Simulation summary

[r2SCAN+rVV10] bare ZrO2(001) (monoclinic, rearranged, 0.9 HBr adsorbed per nm²), 1.07 nm² cell: N_broken (back bonds, per cell) = 0
[HSE06] rhombohedral LaAlO3 [R-3c], interstitial H, net spin 1 μB at charge 0 and 0 μB at charge -1 (remark: one charge is never the lowest (negative U); other motions may carry the capture; one vibration describes it poorly; such barriers missed their lab check, and real ones can be far lower): Marcus barrier for hole capture in charge state -1 = 0.34 eV